formula  space group  theory  result
cubic MnMoV2  Fm-3m  r2SCAN meta-GGA  V–Mn nearest-neighbor distance 2.61 Å; V–Mo nearest-neighbor distance 2.61 Å
monoclinic Ga2STe2  Cc  HSE06 hybrid DFT  computed band-gap energy 2.2 eV